DFT results

Crystal; Case; Method; Remark; Nearest-neighbour O_ads–Ru_surf distance [Å]; Largest O-C bond length inside the adsorbate [Å]; Adsorbate C–H bond length [Å]
HCOO on Ru(10-15) precovered with C10H14 (p-cymene) at 0.6 per nm²; 1.69 nm² cell, cymene: p-cymene; rev-vdW-DF2; the search may have missed a lower arrangement of the layer; 2.08; 1.27; 1.11